DFT results

Crystal	Space group	Case	Functional	Remark	Result
monoclinic Ta4MoC5	C2/m, No. 12	-	PET-OMAD-S (machine-learned potential)	-	lowest optical phonon at the zone centre (negative if imaginary) -50.33 cm⁻¹
CoMnBr4	-	sheet	optB86b-vdW	-	work function 5.77 eV
rhombohedral Nb2CO	R-3m, No. 166	-	PBE	-	energy of formation -1.21 eV/atom
W3VSe6Te2	P3m1	-	PBE	-	density of states within about 0.4 eV of the Fermi level 0.170 states/eV per atom; spin polarisation near the Fermi level -25.63 %; largest spin moment on one atom 0.816 μB
Ga4Se3S	P3m1	-2.4% biaxial strain in the (0001) plane	PBE+D3(BJ)	-	volume 22.9 Å³/atom
trigonal Mo3WS5Se3	P3m1, No. 156	-1.6% biaxial strain in the (0001) plane	GFN1-xTB (tight binding)	doubtful: it relaxed to a cell whose proportions differ from the given one's by over 8%	theoretical smallest direct gap 1.081 eV
monoclinic niobium(IV) oxide	C2/m, No. 12	+2.25% biaxial strain in the (001) plane	LAK	doubtful: the average over energy may be far from the value at the Fermi level itself, and can even change the other way	density of states within about 0.4 eV of the Fermi level 0.286 states/eV per atom
hexagonal W4GaAlC2	P-6m2, No. 187	-	SCAN	-	theoretical band gap 0.00 eV
tetragonal NbSiP	P4/nmm, No. 129	-	PBEsol	-	density of states within about 0.2 eV of the Fermi level 0.222 states/eV per atom
tetragonal VNbO4	I-4m2, No. 119	-0.5% biaxial strain in the (001) plane	PBE	-	density of states within about 0.2 eV of the Fermi level 0.502 states/eV per atom; spin polarisation near the Fermi level 88.80 %; largest spin moment on one atom 1.643 μB
Nb4Cr4CN3	Amm2	+2.25% shear strain between [100] and [010]	PBEsol	-	mean distance to the nearest neighbour 2.039 Å; shortest distance from Nb to its first shell of neighbours 2.114 Å; longest distance from Nb to its first shell of neighbours 2.281 Å
orthorhombic Pb2OFCl	Cmme, No. 67	+2.4% biaxial strain in the (001) plane	PBE	-	energy relative to the unstrained cell 4.638 meV/atom; mean in-plane stress, positive in tension 1.449 GPa